SeZn, +1% biaxial strain parallel to (001), zero out-of-plane strain / GGA-PBE (remark: doubtful) / low-frequency dielectric constant 11.3 [observed: unstrained SeZn (F-43m): static permittivity = 9.1 (unclamped)]
AlAsGaN [P3m1, No. 156] / r²SCAN / mass per unit volume 4.662 g/cm³ / mean nearest-neighbour (NN) spacing 2.058 Å / unit cell dimension a 3.583 Å / cell parameter along the c axis 5.948 Å / ⟨d⟩ from the As site to its 4 NNs 2.362 Å